DFT results

Calculations on ZnLi₆I₈ in Fm3̄m with r²SCAN+rVV10 yield a conduction-band effective mass of 0.40 m₀.